First-principles data

At the r²SCAN level, the Σ3 (111)[1-10] symmetric tilt grain boundary in rock-salt TiC shows a minimum C-C distance of 2.54 Å, a smallest distance between an carbon atom and any titanium atom of 2.15 Å and a minimum Ti-Ti distance of 3.05 Å.